formula & symmetry & case & method & remark & result \\
\hline
epsilon-InSe & - & substitutional Rh on the In site (Rh$_{\mathrm{In}}$) (site 2 of 2), 1 in 16 & DFT (r2SCAN) & - & calculated electronic gap between occupied and empty levels 0.000 eV \\
MgHgSe2 & P1 & Au substituting for Hg (site 2 of 2), 12.5% Au & r2SCAN+D4 & - & calculated electronic gap between occupied and empty levels 0.492 eV \\
chalcopyrite CdGeAs$_2$ & - & - & DFT (PBEsol) & - & calculated electronic gap between occupied and empty levels 0.033 eV \\
Na$_2$H$_4$AlO$_4$Cl & P4/nmm, no. 129 & neutral Al vacancy defect (Vac$_{\mathrm{Al}}$), 48-atom cell & DD-RSH-CAM & - & calculated electronic gap between occupied and empty levels 7.129 eV; net μ$_{spin}$ per cell 1 μB; largest local magnetic moment (spin contribution) 0.385 μB \\
indium aluminum antimonide In$_5$AlSb$_6$ & P3m1, no. 156 & neutral interstitial Li atom (Li$_{\mathrm{i}}$), 36-atom cell & DFT (PBEsol) & - & calculated electronic gap between occupied and empty levels 0.000 eV \\
cesium copper hafnium fluoride Cs$_2$Cu$_3$HfF$_{12}$ & R-3m, no. 166 & neutral native Cu interstitial (Cu$_{\mathrm{i}}$), 36-atom cell & HSE12s & not the ground state & calculated electronic gap between occupied and empty levels 0.000 eV; net μ$_{spin}$ per cell 5 μB; largest local magnetic moment (spin contribution) 0.879 μB \\
GaAl2N2P & P1 & Sn substituting for Al (site 3 of 4), 1 in 8 & WC & - & calculated electronic gap between occupied and empty levels 0.000 eV \\
wolframite WNiO$_4$ & - & substitutional Al on the W site (Al$_{\mathrm{W}}$), 12.5% Al & DFT (r2SCAN) & not the ground state & calculated electronic gap between occupied and empty levels 0.000 eV \\
CoBaP$_2$O$_7$ & P-1, no. 2 & substitutional Si on the P site (Si$_{\mathrm{P}}$) (site 1 of 2), 1 in 12 & DFT (PBEsol) & - & calculated electronic gap between occupied and empty levels 0.000 eV \\
lanthanum cobalt carbide LaCoC$_2$ & P4$_1$, no. 76 & substitutional Al on the Co site (Al$_{\mathrm{Co}}$), 12.5% Al & DFT (r2SCAN) & - & calculated electronic gap between occupied and empty levels 0.000 eV \\
Al$_2$Ga$_3$BAs$_6$ & P3m1, no. 156 & neutral interstitial F atom (F$_{\mathrm{i}}$), 48-atom cell & DFT (PBEsol) & - & calculated electronic gap between occupied and empty levels 0.000 eV \\
Sn$_4$Ge$_3$Si$_5$ & Pm, no. 6 & - & hybrid DFT (HSE06) & - & calculated electronic gap between occupied and empty levels 0.081 eV \\
W$_3$Se$_2$Te$_4$ & P-6m2, no. 187 & substitutional P on the Te site (P$_{\mathrm{Te}}$) (site 1 of 2), 1 in 16 & hybrid DFT (HSE06) & - & calculated electronic gap between occupied and empty levels 0.000 eV \\
P$_2$Se & P2$_1$/m, no. 11 & substitutional Pb on the P site (Pb$_{\mathrm{P}}$) (next to 3 P), 1 in 16 & DFT (LDA) & - & calculated electronic gap between occupied and empty levels 0.000 eV \\
CoAg3C6N6 & P-31m & neutral N-on-C antisite, 32-atom cell & DFT (LDA) & - & calculated electronic gap between occupied and empty levels 0.552 eV \\
cadmium mercury zinc telluride Cd$_3$Hg$_2$ZnTe$_6$ & Pm, no. 6 & neutral native Te interstitial (Te$_{\mathrm{i}}$), 24-atom cell & HSE12s & doubtful: the cell, or its vacuum, may be too small for this result & calculated electronic gap between occupied and empty levels 0.000 eV \\